Calculated properties

According to r2SCAN+rVV10, cubic SrNbO₃(221) surface has a specific surface energy of 1.63 J/m².
According to r2SCAN, W₁₁Al₄(100) surface (P1̄, no. 2) has a specific surface energy of 3.06 J/m².
At the r2SCAN level, the (013) surface of Nd3Te2 (Pnma) shows a specific surface energy of 0.69 J/m².
At the r2SCAN level, orthorhombic yttrium fluoride(011) surface (Pnma, no. 62) shows a specific surface energy of 0.90 J/m².
According to r2SCAN, Y₈MnSc₇O₂₄(021) surface (P1̄, no. 2) has a specific surface energy of 1.35 J/m².
At the r2SCAN level, Nb₃WMo₆(101) surface (P2₁/m, no. 11) shows a specific surface energy of 3.30 J/m².
According to r2SCAN, chalcopyrite copper gallium diselenide(111) surface (remark: may be polar) has a specific surface energy of 0.59 J/m².
At the r2SCAN+rVV10 level, the (111) surface of pyrochlore La2Hf2O7 (Fd-3m) (remark: may be polar) shows a specific surface energy of 1.76 J/m².
At the LDA level, Sc₂MgN(101̄2) surface (P6₃/mmc, no. 194) shows a specific surface energy of 1.39 J/m².
At the r2SCAN+rVV10 level, PaZr₂(150) surface (Cmcm, no. 63) shows a specific surface energy of 2.03 J/m².
At the r2SCAN+rVV10 level, Ti₃N₂(112̄6) surface (R3̄c, no. 167) shows a specific surface energy of 2.75 J/m².
According to PBEsol, Ti₆AlSb(312) surface (Pm3̄, no. 200) has a specific surface energy of 1.98 J/m².
At the r2SCAN level, Sr₃Ga₂O₆(102̄) surface (P2₁/c, no. 14) shows a specific surface energy of 0.86 J/m².
According to r2SCAN, SrHfGeO₅(100) surface (C2/c, no. 15) has a specific surface energy of 0.78 J/m².
At the r2SCAN level, TlScTe₂(101̄7) surface (R3̄m, no. 166) shows a specific surface energy of 0.27 J/m².
According to r2SCAN, Sc₂MoO₆(011̄1) surface (P321, no. 150) has a specific surface energy of 0.98 J/m².
According to r2SCAN+rVV10, the (101) surface of Bi2TeS5 (P21/m) has a specific surface energy of 0.31 J/m².
At the r2SCAN level, chalcopyrite lithium gallium telluride(101) surface shows a specific surface energy of 0.36 J/m².
At the PBEsol level, B27 titanium monosilicide(210) surface shows a specific surface energy of 1.78 J/m².
According to r2SCAN, Sc₁₂Cu₅In(001) surface (Immm, no. 71) has a specific surface energy of 1.49 J/m².
According to r2SCAN, LaPdIn₂(112) surface (Cmcm, no. 63) has a specific surface energy of 0.87 J/m².
According to r2SCAN+rVV10, SbAsTe₃(201) surface (C2/m, no. 12) has a specific surface energy of 0.22 J/m².
According to r2SCAN, the (111) surface of Zr4Pd2N (Fd-3m) has a specific surface energy of 2.00 J/m².
At the r2SCAN+rVV10 level, ordered CuIn₀.₅Ga₀.₅TeSe(201̄) surface (C2, no. 5) shows a specific surface energy of 0.47 J/m².
According to r2SCAN+rVV10, Y₆GeS₄(130) surface (Cmcm, no. 63) has a specific surface energy of 1.00 J/m².
At the r2SCAN level, TmIr(211) surface (Pm3̄m, no. 221) shows a specific surface energy of 1.87 J/m².
According to r2SCAN, Ir₂Si(010) surface (Pnma, no. 62) has a specific surface energy of 2.42 J/m².
At the r2SCAN level, Co₅Ir₄(100) surface (I4/mmm, no. 139) shows a specific surface energy of 2.41 J/m².
According to r2SCAN, SrAuIn₂(130) surface (Cmcm, no. 63) has a specific surface energy of 0.69 J/m².
According to r2SCAN, the (100) surface of LiSr3Pd (Pnma) has a specific surface energy of 0.37 J/m².
At the r2SCAN level, the (101) surface of TiNbAs (Pnma) shows a specific surface energy of 1.81 J/m².
According to r2SCAN, the (001) surface of Li15AgTa16O48 (P-1) (remark: may be polar) has a specific surface energy of 0.83 J/m².